DFT results

Crystal & System & Functional & Remark & Result \\
\hline
non-crystalline InGaZnO$_{4}$ & O atom (neighbours Ga at 1.87 Å (which has 4 O), Ga at 1.92 Å (4 O), In at 2.11 Å (5 O); 2.56 Å from the defect) at an O vacancy (charge +2; the missing O was bonded to 2 In and 2 Ga; nearest metals Ga at 2.2 Å, In at 2.3 Å, Ga at 2.3 Å, In at 2.7 Å and Zn at 3.0 Å), spectrum broadened by 1 eV, photon energies calibrated using the experimental ZnO peak & r2SCAN with half a core hole & such values missed their lab check; a learned potential made the glass; includes a lasting rearrangement of the glass & photon energy at which the O K-edge absorption cross section first reaches 0.25 Mb 531.59 eV; O K-edge absorption centroid position in the 528–548 eV window 539.03 eV; O K-edge NEXAFS peak position (1st of 4) 533.5 eV; O K-edge XAS peak position (peak 2 of 4) 536.2 eV; energy position of peak 3 of 4 in the O K-edge absorption spectrum 538.0 eV; X-ray absorption peak energy E$_{p}$ (O K edge, 4th of 4 peaks) 542.7 eV \\
a-InGaO (In:Ga = 1:1) & O atom (neighbours Ga at 1.83 Å (which has 4 O), Ga at 1.83 Å (4 O), In at 2.27 Å (6 O)), quenched, defect-free, sample ID 3, 1 eV broadening applied, energy calibrant: measured ZnO peak & r2SCAN with a full core hole & such values missed their lab check; a learned potential made the glass & photon energy at which the O K-edge absorption cross section first reaches 0.25 Mb 532.11 eV; O K-edge absorption centroid position in the 528–548 eV window 538.64 eV; O K-edge NEXAFS peak position (1st of 3) 534.4 eV; O K-edge XAS peak position (peak 2 of 3) 537.3 eV; energy position of peak 3 of 3 in the O K-edge absorption spectrum 540.0 eV \\
amorphous In-Ga-Zn oxide (In:Ga:Zn = 3:1:2) & O atom (neighbours Ga at 1.82 Å (which has 4 O), In at 2.11 Å (5 O), Zn at 2.18 Å (4 O), In at 2.22 Å (6 O); 1.58 Å from the defect) at an O vacancy (charge +2; the missing O was bonded to 1 In, 2 Ga and 1 Zn; nearest metals Zn at 2.0 Å, In at 2.1 Å, Ga at 2.2 Å, Ga at 2.3 Å and In at 3.7 Å), 1 eV broadening, energy scale calibrated to ZnO's measured peak & r2SCAN with half a core hole & such values missed their lab check; a learned potential made the glass; includes a lasting rearrangement of the glass & photon energy at which the O K-edge absorption cross section first reaches 0.25 Mb 531.82 eV; O K-edge absorption centroid position in the 528–548 eV window 539.06 eV; O K-edge NEXAFS peak position (1st of 2) 534.3 eV; O K-edge XAS peak position (peak 2 of 2) 540.1 eV \\